Computed values

Crystal; Space group; Case; Theory; Remark; Result
cubic ordered ZnSe0.25Te0.75; P-43m; neutral Zn interstitial, supercell of 32 atoms; HSE06 hybrid DFT; -; "theoretical width of the largest electronic gap close to EF 1.385 eV; theoretical energy separation between the highest filled and lowest empty states 0.150 eV"
hexagonal ZnMoN2; P63/mmc; -; r2SCAN meta-GGA; -; average volume per atom 9.8 Å³/atom
tetragonal La2NiAl4Ge2; I4/mmm; Y-on-La substitution, 1 out of 8; optPBE-vdW; -; N(E) within ~0.4 eV of EF 0.444 states/eV per atom
Ti5VGa6; Immm; neutral Ga vacancy (next to 4 Ga, 6 Ti and 2 V), 36-atom cell, from the pure elements; optPBE-vdW; doubtful: it includes the strain energy of another functional's geometry; defect formation enthalpy ΔHf 2.07 eV
Ag4Si; P-421c; -; r2SCAN meta-GGA; -; N(E) within ~0.2 eV of EF 0.085 states/eV per atom
tetragonal Hf3RuPd2; P4/mmm; (110) facet, d_slab = 9.0 Å; DFT-LDA; -; N(E) within ~0.2 eV of EF 0.752 states/eV per atom
tetragonal PtPd3Au2; P4/mmm; -; DFT (PBEsol); -; N(E) within ~0.4 eV of EF 1.120 states/eV per atom
tetragonal Sc3Ru2Ir; P4/mmm; -; HSE06 hybrid DFT; -; theoretical VBM–CBM gap 0.00 eV
tetragonal MgTaRh2; I4/mmm; (100) facet, d_slab = 6.3 Å; r2SCAN meta-GGA; -; surface energy 2.10 J/m^2
orthorhombic Ca2CdBi2; Cmc21; In-on-Cd substitution, 1 out of 6; vdW-DF; doubtful: it includes the strain energy of another functional's geometry; substitution energy E_sub 0.61 eV
tetragonal NbRu3Co2Al4; P4mm; -; HSE06 hybrid DFT; -; theoretical VBM–CBM gap 0.00 eV
tetragonal Zr2Nb2CN; P4mm; Hf-on-Zr substitution (next to 1 N), dopant: Hf, 5.56%; r2SCAN meta-GGA; -; N(E) within ~0.4 eV of EF 0.625 states/eV per atom